Computed values

Formula; Space group; System; Method; Remark; Result; experiment
Lu2PdAg; P4/mmm; -; rev-vdW-DF2; doubtful; "density of states within about 0.2 eV of the Fermi level 0.580 states/eV per atom; mean Fermi velocity 6.470 10⁵ m/s"; -
Ag1 Au1 Ca2 O4; C2/m, monoclinic; -; CAM-B3LYP; -; "calculated smallest direct gap 5.596 eV; shear modulus (Hill average) 45.84 GPa; Young's modulus (Hill average) 119.9 GPa; Poisson's ratio (Hill average) 0.308; longitudinal speed of sound in a polycrystal 4.967 km/s; transverse speed of sound in a polycrystal 2.618 km/s"; -
B3 P2 Sb1; Imm2, orthorhombic; at p = 4 GPa; r2SCANh; -; calculated smallest direct gap 1.442 eV; -
YAgSe2; C2/m; -1% biaxial strain in the (010) plane; PBEsol; -; "energy relative to the unstrained cell 1.255 meV/atom; mean in-plane stress, positive in tension -0.826 GPa"; -
Co2 Ge1 Ti1; Fm-3m, cubic; +2% biaxial (110) strain at constant perpendicular cell length; vdW-DF-cx; -; net moment 0.44 μB/atom; unstrained Co2 Ge1 Ti1 (Fm-3m): saturation moment per atom 0.5 μB (low temperature compared to Tc, SQUID magnetometry)
I6 Pt1 Se2; P-1, triclinic; -; rev-vdW-DF2; -; bulk modulus 14 GPa; -
Al1 Cu2 Pt1; F-43m, cubic; -; AM05; -; "density of states within about 0.2 eV of the Fermi level 0.320 states/eV per atom; mean Fermi velocity 10.05 10⁵ m/s"; -
ordered ScSe0.75S0.25; Pm-3m, cubic; -; LDA; -; energy of formation -1.87 eV/atom; -